Calculations on BaCu2Sn2 (space group C2/m, #12) with HSE06 (remark: without LO-TO splitting) yield a highest zone-center phonon frequency of 204 cm⁻¹.
With r2SCAN, we obtain for MgZrNi2 (space group Fm-3m, #225) ([001]–[110] shear strain: +2.25%) (remark: without LO-TO splitting) a highest zone-center phonon frequency of 307 cm⁻¹.
With r2SCAN, we obtain for PtAu2 (space group Cmcm, #63) a resistivity at 300 K of 4.2 μΩ cm.
Calculations on CuAl2SbSe2 (space group I-4m2) with PET-OMAD-S (machine-learned potential) yield a volume of 23.7 Å³ per atom.
With PBEsol, we obtain for LaZnSi (space group P-6m2, #187) (ε_biax = +2% in the (0001) plane) a lowest optical phonon at the zone centre (negative if imaginary) of 110.8 cm⁻¹.
With HISS, we obtain for Zr4IrCu (space group Cmmm, #65) a lowest optical phonon at the zone centre (negative if imaginary) of 78.26 cm⁻¹.
With PBEsol, we obtain for LiLuTe2 (space group R-3m) a mean electron effective mass of 0.35 electron masses.
With DD-RSH-CAM, we obtain for 2H delafossite AgAlO2 (uniaxial strain ε = +2.25% along [1-100]) a computed smallest direct gap of 4.753 eV.
Calculations on CoGa2Se4 (space group I-42m, #121) with rev-vdW-DF2+U+SOC yield a largest spin moment on one atom of 2.519 μB and a largest orbital moment on one atom, in size of 0.171 μB.
With PET-OMat-S (machine-learned potential), we obtain for NbCoPdSi2 (space group I-4m2, #119) (remark: without LO-TO splitting) a highest zone-center phonon frequency of 531 cm⁻¹.
Calculations on TaIrCoNi (space group I-4m2, #119) with HSE06 yield a lowest optical phonon at the zone centre (negative if imaginary) of -74.04 cm⁻¹.
Calculations on NaMoIn2F6 (space group Fm-3m) with HSE06 yield a formation energy of -2.26 eV per atom.
With r2SCAN, we obtain for Zr2CoNi (space group P21/m, #11) (under an applied pressure of 8 GPa) a lowest optical phonon at the zone centre (negative if imaginary) of 98.33 cm⁻¹.
With HSE06, we obtain for V2IrCu (space group P4/mmm, #123) a volume of 13.2 Å³ per atom.
Calculations on AgIrS2 (space group R-3m, #166) with PET-OMat-S (machine-learned potential) (remark: without LO-TO splitting) yield a highest zone-center phonon frequency of 398 cm⁻¹.
Calculations on InGa5As6 (space group P3m1, #156) (same cell size and shape as InGa5P6) with r2SCAN yield a mean distance to the nearest neighbour of 2.379 Å and a mean distance from the As site to its 4 nearest neighbours of 2.396 Å.